Computed values

AuNa2KO2 in Pnnm
functional: HSE06 hybrid DFT
computed minimum direct band gap: 3.505 eV

BiScS3 in R3c
functional: GLLB-SC
computed minimum direct band gap: 3.087 eV

ScPdAg in P63/mmc
functional: SCAN
remark: doubtful: it includes the strain energy of another functional's geometry
formation energy from the elements: -0.63 eV per atom

spinel nickel germanate
functional: r2SCAN meta-GGA
minimum optical phonon frequency ω_min at the Γ point (imaginary modes negative): 167.7 cm^-1

Ba3SeO6 in R-3
functional: PET-OMat-S+D3(BJ) (machine-learned potential)
minimum optical phonon frequency ω_min at the Γ point (imaginary modes negative): 68.84 cm^-1
directionally averaged lattice thermal conductivity κ_L at 300 K: 0.967 W/(m K)
κ_ph(300 K) perpendicular to the c axis: 0.989 W/(m K)
c-axis phonon thermal conductivity κ_ph at T = 300 K: 0.925 W/(m K)
Tr(κ_L)/3 at 300 K with zero isotopic mass variance: 0.971 W/(m K)

GaAl2InAs2Sb2 in Pm, -1.5% biaxial strain parallel to (010)
functional: HISS+SOC
computed minimum direct band gap: 0.869 eV
elastic strain energy: 5.288 meV/atom
mean in-plane stress (negative in compression): -2.119 GPa

CaBa3Se4 in P4/mmm, -3% [110] uniaxial strain
functional: r2SCAN meta-GGA
cell length a: 4.553 angstrom
lattice parameter c: 13.00 angstrom
calculated density: 4.735 g/cm³
mean nearest-neighbour distance: 3.126 angstrom
minimum distance from Ba to its nearest neighbors: 3.160 angstrom
longest Ba–X distance (X = first-shell neighbor): 3.432 angstrom

AgCuScY in F-43m
functional: rSCAN
density of states within about 0.2 eV of the Fermi energy: 0.623 states/eV per atom
mean carrier speed at the Fermi energy: 4.910 10⁵ m/s